MoFe2Pt3 [P4/mmm], (110) surface, 7.6 Å film | EAM (force field) | surface energy σ 2.48 J m-2